r2SCAN gives MgFePd6 [#123] (biaxially strained by +2% in the (001) plane, cell otherwise fixed) a DOS within ~0.2 eV of E_F of 0.760 states/eV per atom, a spin polarization near E_F of -31.03 % and a maximum spin magnetic moment on a single atom of 3.484 μ_B.
PBEsol predicts that V3B4 [Immm] (+4.5% shear strain between [001] and [010]) has a DOS within ~0.2 eV of E_F of 0.408 states/eV per atom, an energy relative to the unstrained structure of 12.72 meV per atom and a σ_shear of 10.80 GPa.
PBEsol+SOC gives Ni2Cu [#164] (-1.5% equibiaxial strain in (0001)) a DOS within ~0.2 eV of E_F of 1.301 states/eV per atom, a maximum spin magnetic moment on a single atom of 0.441 μ_B and a largest magnitude of the atomic orbital moment μ_L of 0.036 μ_B.
r2SCAN+rVV10 predicts that Zr4NbCN4 [#160] (+3.6% equibiaxial strain in (0001)) (remark: doubtful: the k-mesh, or the interpolation on it, may be too coarse) has a DOS within ~0.2 eV of E_F of 0.340 states/eV per atom.
r2SCAN gives ZrTiSi [#129] a DOS within ~0.2 eV of E_F of 0.739 states/eV per atom.
PBEsol predicts that Rh5Pt4 [#139] (+1.5% [110] uniaxial strain) has a DOS within ~0.2 eV of E_F of 1.720 states/eV per atom, an energy relative to the unstrained structure of 2.692 meV per atom and a tension-positive uniaxial stress of 4.115 GPa.
MS0 gives Hf2Ir2Co2ZnIn [P-4m2] a DOS within ~0.2 eV of E_F of 0.342 states/eV per atom, a spin polarization near E_F of 29.72 % and a maximum spin magnetic moment on a single atom of 1.286 μ_B.
LAK predicts that V2Cr3 [#139] (biaxially strained by -3% in the (001) plane, cell otherwise fixed) has a DOS within ~0.2 eV of E_F of 0.603 states/eV per atom.